DFT results

At the DFT (r2SCAN) level, AlPdZrLi (space group F-43m) shows an energy separation between the two highest valence bands of 0.37 eV.
According to DFT (r2SCAN), TaLiSe3 (space group C2) has an energy separation between the two highest valence bands of 0.01 eV.
According to DFT (r2SCAN), TlInSe2O8 (space group C2/m) has an energy separation between the two highest valence bands of 0.29 eV.
According to r2SCAN+rVV10, LaCaAsTe (space group R3m) has an energy separation between the two highest valence bands of 0.00 eV.
According to DFT (r2SCAN), MgGe(PO4)2 (space group C2/m) has an energy separation between the two highest valence bands of 0.51 eV.
At the r2SCAN+rVV10 level, C7H6N2O3 (space group P21/c) shows an energy separation between the two highest valence bands of 0.00 eV.
According to DFT (r2SCAN), Mg2Ag3P5O16 (space group P2/c) has an energy separation between the two highest valence bands of 0.00 eV.
According to DFT (r2SCAN), VLiNa2O4 (space group Pmn21) has an energy separation between the two highest valence bands of 0.00 eV.
At the r2SCAN+rVV10 level, Cs4Ta2S11 (space group Pca21) shows an energy separation between the two highest valence bands of 0.00 eV.
According to r2SCAN+rVV10, Ca7SCl12 (space group R-3) has an energy separation between the two highest valence bands of 0.00 eV.
At the r2SCAN+rVV10 level, AgTeAt (space group C2/m) shows an energy separation between the two highest valence bands of 0.02 eV.
According to DFT (r2SCAN), CrKRbO4 (space group P21/m) has an energy separation between the two highest valence bands of 0.01 eV.
According to r2SCAN+rVV10, TaTl2RbSe4 (space group I-42m) has an energy separation between the two highest valence bands of 0.30 eV.
At the DFT (r2SCAN) level, CdPb6TeO10 (space group C2221) shows an energy separation between the two highest valence bands of 0.00 eV.
At the DFT (r2SCAN) level, SrLiB9O15 (space group R3c) shows an energy separation between the two highest valence bands of 0.00 eV.
At the r2SCAN+rVV10 level, RbAuH (space group Cmmm) shows an energy separation between the two highest valence bands of 1.66 eV.